Calculated properties

formula; symmetry; functional; shear modulus [GPa]; Young's modulus [GPa]; measured
Fe3Al; I4/mmm; r2SCAN; 50; 135; Fe3Al (Fm-3m): Young's modulus 141 GPa
TiTa3; Fm-3m; r2SCAN; 43; 118; -
IrAu7; Fm-3m; r2SCAN; 19; 55; -
Cu2CdSiTeS3; Cm; r2SCAN; 28; 74; -
BeCdGe2P4; I-4; r²SCAN+rVV10; 51; 128; -
stannite-type Ag2ZnGeS4; -; r²SCAN+rVV10; 20; 54; -
RbRhBi3; I4mm; r²SCAN+rVV10; 25; 65; -
TiVO3; R-3; r²SCAN+U; 89; 231; -
Ca3Ga2O6; I4/mmm; r²SCAN+rVV10; 55; 146; -
ordered RhIn0.75Ga0.25; Im-3m; r²SCAN+rVV10; 30; 86; -
MgIn2SnO6; R3; r2SCAN; 77; 199; -
Hg2In2S; R-3m; r2SCAN; 15; 40; -
Fe2TiSi; Fm-3m; r2SCAN; 171; 419; -
TiW7; Im-3m; r2SCAN; 132; 345; -
distorted infinite-layer CaFeO2; -; r²SCAN+U; 48; 126; -
Ag3Al4; R-3m; LDA; 42; 112; -